Calculated properties

With DFT (r2SCAN), we obtain for Na solute atom in the [001]-tilt Σ5 (210) symmetric grain boundary of bcc Mo (one solute atom per 0.89 nm²) (remark: this method missed its lab check) a segregation energy from a substitutional site in bulk Mo (negative if bound) (most stable site) of -1.09 eV.